Ti(N(CH3)2)2(HCl)(NH2)Cl adsorbed on N/Ti-terminated TiN(100) was studied in optB88-vdW//rev-vdW-DF2 (remark: the same calculation in rev-vdW-DF2 missed its lab check), where its formation energy E$_f$ with respect to solid titanium and gaseous CH$_4$, NH$_3$, HCl and H$_2$ equals -3.39 eV.

Antisite disorder in Al$_4$Ca (#139) (LRO parameter 0.75, ordered = 1, random = 0, no phonons, orientation-averaged) was studied in LDA + Kubo-Greenwood on PBEsol geometries (remark: not checked against measurements; the lattice partly rebuilt itself on relaxing; a cell changed shape, which a film might not allow), where its residual electrical resistivity equals 101 μΩ-cm.

A Hf atom (in H2HfO2; bonded to 2 O, and to 2 O of the surface) of the adsorbed product of the step O-H* + O-Hf(OH)3* → (O)2Hf(OH)2* + H2O (earlier: HfCl4 binds at O-H and loses Cl as HCl, then H2O replaces the grafted group's Cl with OH, releasing HCl (three times)) on hydroxylated monoclinic HfO2(-111), with 2.3 terminal OH and 2.3 bridging OH per nm² (coverage 0.76 per nm²) was studied in HSE06 ΔSCF on r2SCAN+rVV10 geometries (remark: not checked against measurements; the product may have lower forms; less sure for a transition metal in a compound), where its Hf 4f7/2 binding energy shift relative to Hf bonded to 4 Cl in gas-phase HfCl$_4$ equals -2.64 eV.

A Zn atom (neighbours O at 1.94, 1.98 and 2.02 Å; nearest metal Ga at 2.84 Å; 2.06 Å from the defect) at an O vacancy holding one H (charge 0; as H on metal; the missing O was bonded to 1 In, 1 Ga and 2 Zn; nearest metals Ga at 1.8 Å, Zn at 2.1 Å, In at 2.4 Å, Zn at 2.5 Å and Ga at 3.5 Å) in a-InGaZnO$_4$ cooled at a rate of 3 × 10¹² K/s was studied in HSE06 on r2SCAN geometries (remark: a learned potential made the glass; it may ionize in a larger cell; this form is never the stable one in HSE06), where its atomic s spin population ρ$_s$ in the PAW sphere equals 0.050 electrons, its p-electron spin moment of the atom within its PAW sphere equals 0.050 electrons and its d contribution to the atomic spin moment inside the PAW sphere equals 0.008 electrons.

Within detailed balance with unit sticking on rev-vdW-DF2, C$_2$H$_2$ bound to the Si-terminated (210) face of HfSi (unit cell with b < c < a) (remark: this method missed its lab check on binding energies) is found to have a log10 of the thermal desorption rate constant k$_{des}$ in s⁻¹ at 200 °C of -8.0, a log10 of the thermal desorption rate constant k$_{des}$ in s⁻¹ at 300 °C of -3.6 and a log10 of the thermal desorption rate constant k$_{des}$ in s⁻¹ at 400 °C of -0.6.

hafnium interstitial near the interface between monoclinic HfO$_2$(001) and amorphous SiO$_2$ (within amorphous SiO$_2$, 1.1 Å off interface 2, attached to 5 O in charge state q = +4, to 6 O in charge state q = -2) was studied in HISS (remark: one site in one model; includes a wider rearrangement of the stack; the defect moves or rebonds away from this site; not converged with the cell's size; the same calculation in HSE06 missed its lab check), where its spacing of the (q/q−1) and (q+1/q) charge transition levels, U_eff = ε(q/q−1) − ε(q+1/q), at q = +3 equals -1.38 eV.

Hf$_{0.25}$Zr$_{0.75}$O$_2$:Y (12.5 cat%) in the monoclinic P21/c phase with compensating V_O on 3.12% of sites (fully relaxed, single Zr$_{21}$Hf$_7$Y$_4$O$_{62}$ SQS) was studied in DFT-HSE06 (remark: not checked against measurements), where its shortest axis of the pseudocubic unit cell equals 5.187 angstrom, its second-longest pseudocubic lattice parameter equals 5.214 angstrom and its longest pseudocubic lattice parameter equals 5.338 angstrom.

Within DFT-r2SCAN, YNi$_2$Ge$_2$ (#139) (remark: not checked against measurements) is found to have an open-sheet share of the Fermi surface area of 75 %, a closed hole pockets, proportion of FS area of 23 % and a S$_e$,closed/S$_{FS}$ (area ratio, closed electron pockets to total Fermi surface) of 2 %.